formula, symmetry, system, theory, remark, result, experiment
VSbO4, C2/c, -, HSE06, -, theoretical lowest direct bandgap 3.23 eV; theoretical SOC-corrected band gap 3.19 eV, -
ScWRu2 intermetallic, Fm-3m, (111) surface, r2SCAN, -, workfunction 3.26 eV, -
Nb2IF4(100) surface, Im-3m, -, r2SCAN+rVV10, -, surface energy 0.24 J/m2, -
fluorite-type SrF2, -, -, r2SCAN, -, modulus of rigidity (G) 36 GPa; E 92 GPa, "shear modulus 34.95 GPa (fluorite, 298 K, Hill average of single-crystal constants, ultrasonic pulse), Young's modulus 85 GPa (single crystal)"
ZnAl2GeN4, Pmn21, -, HSE06, -, p-type Fermi surface complexity factor calculated with the HSE06 hybrid functional 1.9; minimum effective mass of holes over all directions at the HSE06 level 0.81 m_e; largest eigenvalue of the HSE06 hole effective mass tensor 6.12 m_e; HSE06 minimum direct VB1–VB2 splitting near the VBM 0.04 eV; assured HSE06 complexity factor for holes 1.9; assured hole density-of-states effective mass (HSE06) 2.59 m_e, -
V2MoO7, P-1, -, r2SCAN+U, -, K0 159 GPa, -
SnSbO4, Cmmm, (110) surface, r2SCAN+rVV10, -, workfunction 4.74 eV, -
KAl5O2N4, I-4m2, -, HSE06, -, theoretical band gap 5.07 eV, -
CrB6O12, R-3, (4-3-11) surface, "HSE06, as a correction to r2SCAN+rVV10", -, HSE06 ionisation potential (IP) 8.81 eV; electron affinity χ of the lowest-energy surface calculated with HSE06 6.71 eV, -
Ni8Cu3Ga4Sn2Ge2, R-3m, -, r2SCAN, -, volume per atom 13.6 Å3/atom, -
ZrSi2-type HfGe2(131) surface, -, -, r2SCAN, -, surface energy 1.20 J/m2, -
Ba2PdO2N, Immm, -, r2SCAN, the magnetic order is undecided, total magnetic moment per atom 0.17 μ_B/atom, -